Within PET-OMAD-S+D3(BJ) (machine-learned potential), HgZnSSe [P3m1, no. 156] is found to have a volume of 23.0 Å³/atom.
CoNiSi$_{4}$ [P4/mmm, no. 123] was studied in GGA-PBEsol, where its volume equals 12.6 Å³/atom.